{"compound": "Al3BP3As", "space_group": "Pmm2, no. 25", "method": "N12-SX", "calculated minimum direct band gap [eV]": 1.399}
{"compound": "RaBe2P2", "space_group": "I4/mmm", "system": "(100) surface, 11.3 Å film", "method": "PBEsol", "calculated minimum direct band gap [eV]": 0.372}